SiH2CH3 adsorbed on a silicon-terminated Mo3Si(110) slab precovered with 17.7 molybdenum atoms per nm², A = 1.35 nm² by rev-vdW-DF2 (remark: an adsorbed state may be short-lived) -> shortest bond from adsorbate Si to surface Mo 2.56 Å, shortest bond from adsorbate H to surface Mo 1.89 Å, C-H bond length within the adsorbate 1.10 Å, C-Si bond length within the adsorbate 1.90 Å, longest Si-H bond length within the adsorbate 1.66 Å
SiCH3 on the Si-terminated (110) surface of Mo5Si3 by rev-vdW-DF2 -> shortest bond from adsorbate Si to surface Mo 2.43 Å, shortest bond from adsorbate Si to surface Si 2.55 Å, C-H bond length within the adsorbate 1.10 Å, C-Si bond length within the adsorbate 1.88 Å